Relaxed structures from a DFT study of interstitial N at the Si core of the basal 30° Shockley partial in SiC (P63mc)

They can include metastable forms and reference structures, such as a clean host or a free molecule. Learned potentials proposed many of the starting structures, and made any amorphous part.

The defect in the perfect supercell (C448NSi448, charge -1), relaxed in r2SCAN:
897
Lattice="18.6574 -20.1532 -1.5388 18.6574 20.1532 1.5388 0 0 12.3107" pbc="T T T"
Si 17.774 -17.66 0.017
C 17.772 -15.752 0.006
Si 15.996 -15.124 0.001
Si 21.327 -15.121 0.01
C 15.993 -13.231 0.001
C 21.325 -13.228 0.005
Si 14.216 -12.599 0
Si 19.547 -12.599 0.004
Si 24.878 -12.594 0.004
C 14.215 -10.703 0
C 19.546 -10.702 0.002
C 24.877 -10.699 0.002
Si 10.66 -10.077 0
Si 15.992 -10.079 0.001
Si 21.323 -10.079 0.002
Si 26.654 -10.077 0
C 10.661 -8.189 0.001
C 15.992 -8.19 0.001
C 21.322 -8.189 0.001
C 26.653 -8.189 -0.002
Si 7.104 -7.554 0.001
Si 12.437 -7.558 0.001
Si 17.769 -7.559 0.001
Si 23.099 -7.559 -0.001
Si 28.43 -7.558 -0.004
C 7.105 -5.661 0.003
C 12.438 -5.663 0.002
C 17.769 -5.664 0
C 23.099 -5.664 -0.002
C 28.428 -5.664 -0.007
Si 5.324 -5.032 0.005
Si 10.66 -5.039 0.003
Si 15.992 -5.041 0.001
Si 21.323 -5.04 -0.001
Si 26.653 -5.04 -0.005
Si 31.985 -5.04 -0.011
C 10.663 -3.151 0.005
C 15.994 -3.152 0.001
C 21.322 -3.152 -0.002
C 26.651 -3.151 -0.006
C 31.979 -3.151 -0.013
C 5.326 -3.143 0.008
Si 3.532 -2.513 0.017
Si 8.884 -2.519 0.008
Si 14.217 -2.521 0.003
Si 19.546 -2.521 0
Si 24.875 -2.52 -0.004
Si 30.206 -2.521 -0.009
C 3.534 -0.615 0.049
C 8.892 -0.624 0.01
C 14.219 -0.626 0.004
C 19.547 -0.626 0
C 24.874 -0.626 -0.004
C 30.201 -0.626 -0.007
Si 5.323 0 0.024
Si 10.666 -0.002 0.007
Si 15.995 -0.002 0.002
C 15.104 -15.74 1.539
Si 18.659 -15.12 1.547
C 13.326 -13.227 1.538
C 18.657 -13.227 1.543
C 23.992 -13.22 1.546
Si 16.881 -12.597 1.54
Si 22.213 -12.596 1.544
C 11.549 -10.701 1.538
C 16.88 -10.701 1.54
C 22.212 -10.7 1.541
Si 13.326 -10.078 1.538
Si 18.657 -10.079 1.54
Si 23.988 -10.078 1.541
C 7.995 -8.188 1.539
C 13.326 -8.189 1.539
C 18.657 -8.189 1.54
C 23.987 -8.189 1.538
C 29.318 -8.189 1.535
Si 9.771 -7.557 1.54
Si 15.103 -7.559 1.54
Si 20.434 -7.559 1.539
Si 25.765 -7.558 1.537
C 9.773 -5.663 1.542
C 15.104 -5.664 1.54
C 20.434 -5.664 1.538
C 25.763 -5.663 1.534
C 31.093 -5.664 1.529
Si 7.993 -5.037 1.543
Si 13.327 -5.04 1.541
Si 18.657 -5.041 1.539
Si 23.987 -5.04 1.536
Si 29.319 -5.04 1.531
C 13.329 -3.152 1.542
C 18.658 -3.152 1.539
C 23.986 -3.151 1.535
C 29.315 -3.151 1.53
C 7.998 -3.149 1.546
Si 11.551 -2.52 1.544
Si 16.881 -2.521 1.54
Si 22.211 -2.521 1.537
Si 27.541 -2.52 1.533
Si 32.878 -2.52 1.525
C 11.556 -0.625 1.545
C 16.883 -0.626 1.54
C 22.21 -0.626 1.537
C 27.538 -0.625 1.533
C 32.878 -0.625 1.529
Si 8.005 0 1.55
Si 13.33 -0.002 1.543
Si 18.658 -0.002 1.539
Si 23.987 -0.002 1.535
Si 29.317 -0.002 1.532
Si 34.673 -0.012 1.513
C 8.006 1.892 1.549
C 13.331 1.887 1.542
C 18.659 1.886 1.538
C 23.987 1.887 1.535
C 29.316 1.887 1.533
C 34.651 1.881 1.533
Si 9.779 2.519 1.545
Si 15.107 2.517 1.54
Si 20.435 2.518 1.537
Si 25.764 2.519 1.534
Si 31.096 2.516 1.533
C 9.779 4.415 1.543
C 15.106 4.411 1.539
C 20.435 4.412 1.536
C 25.764 4.413 1.535
C 31.094 4.413 1.536
Si 8.001 5.04 1.544
Si 13.329 5.036 1.54
Si 18.658 5.036 1.537
Si 23.988 5.037 1.536
Si 29.319 5.037 1.536
C 7.999 6.929 1.542
C 13.327 6.923 1.539
C 18.658 6.922 1.536
C 23.988 6.925 1.536
C 29.318 6.926 1.537
Si 11.551 7.557 1.54
Si 16.88 7.554 1.536
Si 22.211 7.557 1.536
Si 27.541 7.558 1.537
C 16.879 9.445 1.534
C 22.21 9.449 1.535
C 11.549 9.451 1.537
C 27.541 9.452 1.538
Si 13.326 10.074 1.535
Si 18.656 10.071 1.533
Si 23.986 10.077 1.536
C 13.324 11.962 1.533
C 18.653 11.953 1.529
C 23.986 11.964 1.537
Si 15.103 12.592 1.531
Si 20.432 12.59 1.533
C 15.1 14.486 1.527
C 20.428 14.473 1.532
Si 18.637 15.071 1.503
C 18.622 16.898 1.481
Si 16.883 17.611 1.506
C 18.654 -18.227 1.582
Si 20.443 -17.628 1.56
C 20.439 -15.731 1.553
Si 6.215 -2.517 1.551
C 6.234 -0.619 1.559
C 2.707 1.926 1.566
Si 4.467 2.542 1.557
C 4.458 4.433 1.55
Si 2.811 0.043 1.686
C 1.23 -0.635 2.125
N 19.163 19.161 2.484
Si 19.525 17.62 3.05
Si 17.763 -17.61 3.1
C 17.764 -15.72 3.094
Si 15.989 -15.111 3.08
Si 21.326 -15.113 3.089
C 15.989 -13.222 3.079
C 21.325 -13.223 3.085
Si 14.214 -12.594 3.077
Si 19.547 -12.596 3.082
Si 24.879 -12.593 3.084
C 14.214 -10.7 3.078
C 19.546 -10.7 3.08
C 24.877 -10.699 3.081
Si 10.66 -10.077 3.077
Si 15.991 -10.078 3.078
Si 21.323 -10.078 3.08
Si 26.654 -10.077 3.079
C 10.661 -8.189 3.078
C 15.992 -8.189 3.079
C 21.322 -8.189 3.078
C 26.653 -8.188 3.076
Si 7.105 -7.555 3.078
Si 12.437 -7.558 3.079
Si 17.769 -7.559 3.079
Si 23.099 -7.558 3.077
Si 28.43 -7.558 3.073
C 7.108 -5.663 3.081
C 12.439 -5.663 3.08
C 17.769 -5.664 3.078
C 23.099 -5.663 3.075
C 28.428 -5.664 3.07
Si 5.327 -5.032 3.079
Si 10.661 -5.039 3.081
Si 15.992 -5.041 3.079
Si 21.322 -5.04 3.076
Si 26.652 -5.04 3.072
Si 31.985 -5.038 3.067
C 10.665 -3.151 3.083
C 15.993 -3.152 3.079
C 21.322 -3.152 3.076
C 26.65 -3.151 3.071
C 31.982 -3.151 3.065
C 5.332 -3.148 3.087
Si 3.544 -2.492 3.076
Si 8.887 -2.519 3.085
Si 14.216 -2.521 3.081
Si 19.546 -2.521 3.077
Si 24.875 -2.52 3.073
Si 30.208 -2.52 3.068
C 8.897 -0.623 3.09
C 14.219 -0.626 3.081
C 19.546 -0.626 3.077
C 24.874 -0.625 3.074
C 30.206 -0.625 3.068
C 35.583 -0.614 3.067
Si 5.406 0.012 3.134
Si 10.669 -0.001 3.085
Si 15.994 -0.002 3.079
Si 21.322 -0.002 3.076
Si 26.651 -0.001 3.072
Si 31.989 -0.003 3.064
C 5.359 1.904 3.098
C 10.669 1.889 3.084
C 15.995 1.886 3.079
C 21.323 1.886 3.075
C 26.651 1.888 3.072
C 31.983 1.888 3.071
Si 7.125 2.529 3.092
Si 12.443 2.518 3.081
Si 17.771 2.517 3.077
Si 23.099 2.518 3.074
Si 28.429 2.519 3.071
Si 33.764 2.514 3.073
C 7.119 4.422 3.087
C 12.442 4.413 3.08
C 17.77 4.411 3.076
C 23.1 4.412 3.074
C 28.429 4.414 3.074
Si 5.34 5.045 3.089
Si 10.665 5.038 3.081
Si 15.994 5.036 3.077
Si 21.323 5.037 3.075
Si 26.653 5.038 3.074
Si 31.985 5.035 3.075
C 10.663 6.927 3.079
C 15.992 6.923 3.076
C 21.323 6.924 3.075
C 26.652 6.926 3.075
Si 8.886 7.558 3.081
Si 14.215 7.555 3.077
Si 19.546 7.555 3.075
Si 24.876 7.558 3.075
Si 30.207 7.557 3.076
C 14.213 9.448 3.074
C 19.545 9.447 3.073
C 8.885 9.453 3.078
C 24.875 9.452 3.076
Si 10.662 10.076 3.076
Si 15.991 10.072 3.073
Si 21.322 10.075 3.075
Si 26.651 10.077 3.076
C 15.988 11.957 3.07
C 21.322 11.959 3.075
Si 12.438 12.595 3.071
Si 17.766 12.589 3.071
Si 23.097 12.598 3.077
C 17.763 14.471 3.066
C 23.099 14.486 3.079
Si 15.996 15.116 3.064
Si 21.317 15.118 3.069
C 15.992 17.006 3.062
C 21.322 16.991 3.071
C 3.689 -0.607 3.189
Si 0.054 0.043 3.267
C 18.65 -18.248 4.638
Si 20.433 -17.632 4.633
C 15.099 -15.735 4.616
C 20.433 -15.733 4.628
Si 18.656 -15.107 4.627
C 13.324 -13.225 4.615
C 18.658 -13.219 4.623
C 23.99 -13.225 4.623
Si 16.88 -12.594 4.618
Si 22.212 -12.596 4.623
C 11.548 -10.7 4.616
C 16.88 -10.699 4.618
C 22.212 -10.7 4.62
Si 13.325 -10.077 4.617
Si 18.658 -10.078 4.619
Si 23.988 -10.077 4.619
C 7.995 -8.188 4.617
C 13.326 -8.188 4.617
C 18.657 -8.189 4.618
C 23.987 -8.188 4.616
C 29.317 -8.189 4.612
Si 9.772 -7.557 4.618
Si 15.103 -7.559 4.618
Si 20.434 -7.559 4.617
Si 25.764 -7.558 4.614
C 9.774 -5.664 4.62
C 15.104 -5.664 4.618
C 20.434 -5.664 4.616
C 25.763 -5.664 4.612
C 31.092 -5.664 4.605
Si 7.996 -5.038 4.619
Si 13.327 -5.04 4.619
Si 18.657 -5.041 4.617
Si 23.987 -5.04 4.613
Si 29.318 -5.04 4.608
C 8.004 -3.152 4.625
C 13.33 -3.152 4.62
C 18.658 -3.152 4.617
C 23.986 -3.151 4.612
C 29.315 -3.151 4.606
Si 6.225 -2.517 4.625
Si 11.552 -2.52 4.622
Si 16.881 -2.521 4.618
Si 22.21 -2.52 4.614
Si 27.54 -2.52 4.609
Si 32.877 -2.52 4.602
C 11.557 -0.625 4.624
C 16.883 -0.626 4.618
C 22.21 -0.626 4.614
C 27.538 -0.625 4.609
C 32.877 -0.623 4.602
Si 8.027 0.001 4.642
Si 13.331 -0.002 4.621
Si 18.658 -0.002 4.616
Si 23.986 -0.001 4.612
Si 29.317 -0.002 4.606
Si 34.662 -0.001 4.6
C 2.676 1.896 4.64
C 8.013 1.892 4.631
C 13.332 1.887 4.62
C 18.659 1.886 4.616
C 23.986 1.887 4.612
C 29.315 1.888 4.609
C 34.648 1.893 4.616
Si 4.453 2.522 4.632
Si 9.783 2.521 4.626
Si 15.107 2.518 4.618
Si 20.435 2.518 4.614
Si 25.763 2.519 4.611
Si 31.094 2.518 4.608
C 4.448 4.42 4.626
C 9.78 4.416 4.622
C 15.106 4.412 4.617
C 20.435 4.412 4.614
C 25.764 4.414 4.613
C 31.093 4.414 4.612
Si 8.002 5.041 4.625
Si 13.329 5.037 4.618
Si 18.658 5.036 4.615
Si 23.988 5.038 4.613
Si 29.318 5.037 4.612
C 7.999 6.929 4.622
C 13.328 6.924 4.616
C 18.658 6.923 4.614
C 23.988 6.925 4.614
C 29.317 6.927 4.614
Si 11.551 7.557 4.618
Si 16.881 7.555 4.614
Si 22.211 7.557 4.614
Si 27.541 7.558 4.614
C 16.88 9.448 4.612
C 22.211 9.45 4.614
C 11.55 9.451 4.615
C 27.541 9.452 4.615
Si 13.327 10.075 4.613
Si 18.658 10.074 4.612
Si 23.986 10.078 4.615
C 13.325 11.963 4.61
C 18.657 11.958 4.61
C 23.987 11.964 4.616
Si 15.104 12.596 4.608
Si 20.432 12.599 4.612
C 15.102 14.489 4.604
C 20.431 14.489 4.611
Si 18.65 15.116 4.604
C 18.648 16.989 4.609
Si 16.901 17.64 4.595
Si 18.657 -20.142 4.677
C 6.275 -0.622 4.662
Si 2.693 0.002 4.669
C 0.914 -0.608 4.771
C 28.427 -5.664 6.147
Si 26.652 -5.04 6.149
Si 31.982 -5.04 6.143
C 26.649 -3.151 6.148
C 31.978 -3.151 6.139
Si 30.204 -2.52 6.143
C 30.201 -0.625 6.143
C 35.534 -0.621 6.149
Si 26.649 -0.001 6.147
Si 31.98 -0.002 6.138
C 26.65 1.888 6.149
C 31.978 1.889 6.147
Si 28.427 2.519 6.148
Si 33.755 2.521 6.15
C 15.99 11.96 6.147
Si 12.438 12.595 6.148
Si 17.768 12.594 6.148
C 17.765 14.482 6.146
Si 15.994 15.118 6.142
Si 21.317 15.128 6.148
C 15.992 17.007 6.138
Si 19.544 17.66 6.138
Si 17.759 -17.621 6.163
C 17.763 -15.727 6.164
Si 15.987 -15.111 6.156
Si 21.322 -15.117 6.166
C 15.989 -13.222 6.156
C 21.324 -13.226 6.162
Si 14.213 -12.594 6.155
Si 19.547 -12.595 6.161
Si 24.877 -12.596 6.161
C 14.214 -10.7 6.155
C 19.546 -10.699 6.159
C 24.877 -10.701 6.158
Si 10.66 -10.077 6.155
Si 15.991 -10.078 6.157
Si 21.323 -10.078 6.159
Si 26.653 -10.078 6.156
C 10.661 -8.189 6.156
C 15.992 -8.189 6.157
C 21.322 -8.189 6.156
C 26.652 -8.189 6.153
Si 7.105 -7.555 6.156
Si 12.437 -7.558 6.157
Si 17.769 -7.559 6.157
Si 23.099 -7.558 6.155
Si 28.429 -7.558 6.15
C 7.107 -5.662 6.158
C 12.44 -5.664 6.158
C 17.769 -5.664 6.156
C 23.099 -5.663 6.153
Si 5.327 -5.034 6.156
Si 10.662 -5.04 6.159
Si 15.992 -5.041 6.157
Si 21.322 -5.04 6.154
C 10.667 -3.152 6.161
C 15.994 -3.152 6.157
C 21.322 -3.151 6.154
C 5.334 -3.147 6.162
Si 3.553 -2.514 6.16
Si 8.889 -2.519 6.164
Si 14.217 -2.521 6.159
Si 19.546 -2.521 6.155
Si 24.874 -2.52 6.15
C 3.579 -0.621 6.2
C 8.908 -0.625 6.178
C 14.219 -0.626 6.16
C 19.546 -0.626 6.155
C 24.872 -0.625 6.15
Si 5.35 -0.001 6.182
Si 10.675 -0.001 6.168
Si 15.995 -0.002 6.157
Si 21.323 -0.002 6.153
C 5.341 1.89 6.172
C 10.671 1.888 6.164
C 15.995 1.886 6.157
C 21.323 1.886 6.153
Si 7.115 2.52 6.167
Si 12.444 2.519 6.16
Si 17.771 2.517 6.155
Si 23.1 2.518 6.152
C 7.113 4.416 6.163
C 12.443 4.413 6.158
C 17.77 4.411 6.154
C 23.1 4.412 6.152
C 28.428 4.414 6.151
Si 5.333 5.038 6.165
Si 10.665 5.038 6.16
Si 15.994 5.036 6.155
Si 21.323 5.037 6.153
Si 26.652 5.038 6.152
Si 31.981 5.039 6.152
C 10.664 6.927 6.158
C 15.993 6.923 6.154
C 21.323 6.924 6.153
C 26.652 6.926 6.153
Si 8.886 7.558 6.159
Si 14.216 7.556 6.154
Si 19.546 7.556 6.152
Si 24.876 7.558 6.153
Si 30.206 7.558 6.154
C 14.215 9.449 6.152
C 19.546 9.448 6.151
C 8.885 9.453 6.157
C 24.876 9.452 6.154
Si 10.662 10.076 6.154
Si 15.992 10.075 6.15
Si 21.322 10.077 6.152
Si 26.652 10.077 6.154
C 21.322 11.963 6.151
Si 23.096 12.601 6.154
C 23.097 14.494 6.156
C 21.322 17.017 6.155
C 18.646 -18.26 7.693
Si 20.429 -17.639 7.708
C 15.098 -15.734 7.692
C 20.432 -15.74 7.704
Si 18.656 -15.116 7.702
C 13.324 -13.225 7.693
C 18.657 -13.226 7.7
C 23.989 -13.227 7.7
Si 16.88 -12.597 7.696
Si 22.211 -12.599 7.701
C 11.548 -10.701 7.694
C 16.88 -10.701 7.696
C 22.211 -10.702 7.698
Si 13.326 -10.078 7.695
Si 18.657 -10.079 7.697
Si 23.988 -10.078 7.696
C 7.995 -8.188 7.695
C 13.326 -8.189 7.696
C 18.657 -8.189 7.696
C 23.987 -8.189 7.694
C 29.316 -8.19 7.689
Si 9.771 -7.557 7.695
Si 15.103 -7.559 7.696
Si 20.434 -7.559 7.695
Si 25.764 -7.558 7.692
C 9.773 -5.663 7.697
C 15.104 -5.664 7.696
C 20.434 -5.664 7.694
C 25.763 -5.663 7.689
C 31.089 -5.666 7.681
Si 7.994 -5.038 7.698
Si 13.327 -5.04 7.697
Si 18.658 -5.041 7.694
Si 23.987 -5.04 7.691
Si 29.316 -5.04 7.685
C 13.33 -3.152 7.698
C 18.658 -3.152 7.694
C 23.986 -3.151 7.69
C 29.311 -3.152 7.682
C 7.999 -3.15 7.701
Si 6.219 -2.518 7.704
Si 11.553 -2.52 7.7
Si 16.882 -2.521 7.696
Si 22.211 -2.52 7.692
Si 27.538 -2.52 7.686
Si 32.866 -2.522 7.678
C 0.89 -0.627 7.706
C 6.232 -0.623 7.72
C 11.56 -0.626 7.705
C 16.883 -0.626 7.696
C 22.21 -0.626 7.692
C 27.532 -0.625 7.684
C 32.855 -0.625 7.677
Si 2.667 -0.005 7.723
Si 8.005 -0.002 7.711
Si 13.333 -0.002 7.701
Si 18.659 -0.002 7.694
Si 23.987 -0.002 7.69
Si 29.308 -0.002 7.68
Si 34.632 -0.002 7.673
C 2.665 1.888 7.711
C 8.003 1.889 7.706
C 13.332 1.886 7.699
C 18.659 1.886 7.694
C 23.987 1.887 7.69
C 29.312 1.888 7.686
C 34.639 1.893 7.688
Si 4.443 2.516 7.708
Si 9.778 2.518 7.702
Si 15.107 2.518 7.696
Si 20.435 2.518 7.692
Si 25.764 2.519 7.689
Si 31.089 2.52 7.685
C 4.443 4.414 7.704
C 9.777 4.414 7.699
C 15.106 4.411 7.694
C 20.435 4.411 7.692
C 25.764 4.413 7.691
C 31.091 4.416 7.69
Si 7.998 5.037 7.701
Si 13.329 5.037 7.696
Si 18.658 5.036 7.692
Si 23.988 5.038 7.691
Si 29.316 5.038 7.69
C 7.998 6.927 7.699
C 13.328 6.924 7.694
C 18.658 6.922 7.691
C 23.988 6.925 7.692
C 29.317 6.927 7.692
Si 11.551 7.557 7.695
Si 16.881 7.556 7.691
Si 22.211 7.558 7.691
Si 27.54 7.558 7.692
C 16.881 9.448 7.689
C 11.55 9.451 7.693
C 22.211 9.451 7.691
C 27.541 9.453 7.693
Si 13.327 10.075 7.691
Si 18.658 10.074 7.689
Si 23.986 10.078 7.692
C 13.325 11.962 7.687
C 18.657 11.959 7.686
C 23.987 11.966 7.693
Si 15.103 12.595 7.684
Si 20.433 12.6 7.689
C 15.099 14.488 7.679
C 20.432 14.492 7.689
Si 18.652 15.117 7.682
C 18.655 17 7.681
Si 16.882 17.633 7.679
Si 17.761 -17.637 9.233
C 17.766 -15.742 9.241
Si 15.99 -15.119 9.234
Si 21.32 -15.124 9.246
C 15.991 -13.228 9.234
C 21.323 -13.23 9.24
Si 14.215 -12.597 9.233
Si 19.546 -12.599 9.239
Si 24.878 -12.595 9.237
C 14.215 -10.702 9.233
C 19.546 -10.702 9.236
C 24.877 -10.7 9.234
Si 10.66 -10.077 9.233
Si 15.992 -10.079 9.235
Si 21.323 -10.079 9.236
Si 26.654 -10.077 9.233
C 10.66 -8.188 9.234
C 15.992 -8.19 9.235
C 21.322 -8.189 9.234
C 26.652 -8.189 9.231
Si 7.105 -7.555 9.234
Si 12.437 -7.558 9.235
Si 17.769 -7.559 9.234
Si 23.099 -7.559 9.232
Si 28.43 -7.558 9.229
C 7.106 -5.661 9.236
C 12.438 -5.663 9.235
C 17.769 -5.664 9.234
C 23.099 -5.663 9.231
C 28.428 -5.664 9.226
Si 5.325 -5.035 9.237
Si 10.66 -5.039 9.236
Si 15.992 -5.041 9.235
Si 21.323 -5.04 9.232
Si 26.652 -5.04 9.228
Si 31.979 -5.042 9.219
C 10.664 -3.151 9.239
C 15.994 -3.152 9.235
C 21.322 -3.152 9.231
C 26.65 -3.151 9.227
C 31.97 -3.155 9.214
C 5.329 -3.148 9.241
Si 3.545 -2.518 9.243
Si 8.884 -2.519 9.241
Si 14.217 -2.521 9.236
Si 19.546 -2.521 9.233
Si 24.875 -2.52 9.229
Si 30.199 -2.521 9.219
C 8.891 -0.625 9.248
C 14.221 -0.626 9.238
C 19.547 -0.626 9.233
C 24.873 -0.626 9.229
C 30.184 -0.626 9.216
C 35.513 -0.626 9.2
Si 10.666 -0.002 9.242
Si 15.995 -0.002 9.236
Si 21.323 -0.002 9.231
Si 26.65 -0.002 9.227
Si 31.955 -0.002 9.208
Si 37.297 -0.002 9.185
C 5.333 1.888 9.248
C 10.667 1.887 9.24
C 15.996 1.886 9.234
C 21.323 1.886 9.231
C 26.651 1.887 9.228
C 31.972 1.889 9.222
Si 7.109 2.517 9.244
Si 12.442 2.518 9.237
Si 17.771 2.517 9.233
Si 23.1 2.518 9.23
Si 28.428 2.518 9.227
Si 33.751 2.524 9.223
C 7.11 4.414 9.24
C 12.441 4.412 9.235
C 17.771 4.411 9.231
C 23.1 4.412 9.23
C 28.428 4.414 9.229
Si 5.33 5.035 9.242
Si 10.664 5.037 9.236
Si 15.994 5.036 9.232
Si 21.324 5.036 9.23
Si 26.653 5.038 9.23
Si 31.98 5.038 9.23
C 10.663 6.925 9.234
C 15.993 6.923 9.231
C 21.323 6.923 9.23
C 26.652 6.926 9.231
Si 8.886 7.557 9.236
Si 14.216 7.556 9.232
Si 19.547 7.555 9.229
Si 24.875 7.558 9.231
Si 30.206 7.558 9.232
C 14.214 9.449 9.23
C 19.547 9.446 9.227
C 8.884 9.452 9.233
C 24.875 9.452 9.231
Si 10.661 10.075 9.231
Si 15.992 10.073 9.228
Si 21.322 10.077 9.229
Si 26.652 10.077 9.232
C 15.989 11.958 9.224
C 21.321 11.964 9.228
Si 12.436 12.594 9.225
Si 17.767 12.591 9.223
Si 23.097 12.599 9.232
C 17.762 14.481 9.217
C 23.097 14.492 9.234
Si 15.988 15.11 9.218
Si 21.316 15.118 9.231
C 15.981 16.997 9.213
C 21.32 17.006 9.235
Si 19.535 17.631 9.224
C 3.554 -0.624 9.265
Si 5.329 -0.003 9.255
C 0.86 -0.632 10.662
C 32.819 -0.63 10.735
Si 34.579 -0.004 10.713
C 18.643 16.989 10.749
C 18.655 -18.3 10.779
Si 20.443 -17.661 10.794
C 20.433 -15.753 10.785
C 15.102 -15.742 10.772
Si 18.659 -15.125 10.782
C 13.326 -13.228 10.771
C 18.658 -13.231 10.777
C 23.991 -13.223 10.775
Si 16.882 -12.6 10.774
Si 22.212 -12.598 10.777
C 11.549 -10.702 10.771
C 16.881 -10.703 10.773
C 22.212 -10.701 10.774
Si 13.326 -10.079 10.772
Si 18.657 -10.08 10.774
Si 23.988 -10.078 10.773
C 7.994 -8.188 10.772
C 13.326 -8.19 10.773
C 18.657 -8.19 10.773
C 23.987 -8.189 10.771
C 29.317 -8.19 10.767
Si 9.77 -7.557 10.773
Si 15.103 -7.559 10.773
Si 20.434 -7.559 10.773
Si 25.765 -7.558 10.77
C 9.772 -5.662 10.775
C 15.104 -5.664 10.773
C 20.434 -5.664 10.771
C 25.763 -5.663 10.767
C 31.092 -5.665 10.762
Si 7.992 -5.037 10.776
Si 13.326 -5.04 10.774
Si 18.657 -5.041 10.772
Si 23.988 -5.04 10.769
Si 29.318 -5.04 10.764
C 13.329 -3.151 10.775
C 18.658 -3.152 10.772
C 23.987 -3.151 10.768
C 29.314 -3.151 10.763
C 7.996 -3.149 10.779
Si 6.213 -2.518 10.784
Si 11.551 -2.52 10.777
Si 16.882 -2.521 10.773
Si 22.211 -2.521 10.77
Si 27.54 -2.52 10.765
Si 32.861 -2.526 10.75
C 6.22 -0.622 10.794
C 11.556 -0.625 10.779
C 16.883 -0.626 10.774
C 22.21 -0.626 10.77
C 27.536 -0.625 10.766
Si 2.636 -0.011 10.8
Si 7.996 -0.002 10.786
Si 13.331 -0.002 10.776
Si 18.659 -0.002 10.772
Si 23.987 -0.002 10.768
Si 29.314 -0.003 10.764
C 2.662 1.882 10.786
C 8.002 1.888 10.781
C 13.331 1.886 10.775
C 18.659 1.886 10.771
C 23.987 1.887 10.768
C 29.315 1.887 10.766
C 34.633 1.89 10.756
Si 4.44 2.514 10.788
Si 9.776 2.518 10.778
Si 15.107 2.517 10.773
Si 20.435 2.518 10.77
Si 25.764 2.518 10.768
Si 31.093 2.517 10.765
C 4.443 4.412 10.783
C 9.777 4.413 10.776
C 15.106 4.411 10.771
C 20.435 4.411 10.769
C 25.764 4.413 10.768
C 31.093 4.413 10.769
Si 7.999 5.037 10.777
Si 13.329 5.036 10.773
Si 18.659 5.036 10.77
Si 23.988 5.037 10.769
Si 29.318 5.037 10.769
C 7.998 6.927 10.775
C 13.327 6.923 10.771
C 18.658 6.922 10.769
C 23.988 6.925 10.769
C 29.317 6.926 10.77
Si 11.551 7.556 10.772
Si 16.881 7.554 10.769
Si 22.211 7.557 10.768
Si 27.541 7.558 10.77
C 11.549 9.45 10.77
C 16.88 9.446 10.767
C 22.211 9.45 10.768
C 27.541 9.452 10.771
Si 13.325 10.073 10.768
Si 18.658 10.069 10.764
Si 23.986 10.078 10.77
C 13.322 11.96 10.764
C 18.657 11.951 10.759
C 23.986 11.965 10.771
Si 15.1 12.59 10.762
Si 20.431 12.595 10.768
C 15.093 14.481 10.754
C 20.428 14.488 10.768
Si 18.645 15.105 10.758
Si 16.869 17.626 10.752
Si 37.174 -0.019 12.09
C 35.427 -0.634 12.212
Si 21.323 -0.002 12.309
Si 26.651 -0.002 12.306
Si 31.981 -0.006 12.299
C 5.338 1.893 12.325
C 10.667 1.888 12.316
C 15.995 1.886 12.312
C 21.323 1.886 12.309
C 26.651 1.887 12.306
C 31.981 1.886 12.304
Si 7.113 2.519 12.32
Si 12.442 2.518 12.314
Si 17.771 2.517 12.31
Si 23.1 2.518 12.307
Si 28.429 2.518 12.305
Si 33.761 2.513 12.306
C 7.113 4.416 12.317
C 12.442 4.412 12.312
C 17.77 4.411 12.309
C 23.1 4.412 12.308
C 28.429 4.413 12.307
Si 5.336 5.042 12.318
Si 10.664 5.037 12.314
Si 15.994 5.035 12.31
Si 21.323 5.037 12.308
Si 26.653 5.037 12.307
Si 31.984 5.035 12.309
C 10.663 6.926 12.312
C 15.992 6.922 12.309
C 21.323 6.923 12.308
C 26.652 6.926 12.308
Si 8.886 7.558 12.313
Si 14.215 7.554 12.309
Si 19.546 7.555 12.307
Si 24.876 7.558 12.308
Si 30.207 7.556 12.309
C 14.212 9.446 12.307
C 19.546 9.446 12.305
C 8.884 9.452 12.311
C 24.875 9.452 12.308
Si 10.661 10.075 12.309
Si 15.988 10.069 12.306
Si 21.322 10.074 12.306
Si 26.651 10.077 12.31
C 15.983 11.95 12.302
C 21.322 11.958 12.305
Si 12.437 12.594 12.304
Si 17.761 12.575 12.293
Si 23.095 12.599 12.31
C 17.75 14.448 12.278
C 23.095 14.492 12.312
Si 15.986 15.104 12.29
Si 21.312 15.118 12.313
C 15.971 16.989 12.282
C 21.313 17.008 12.313
Si 19.517 17.612 12.305
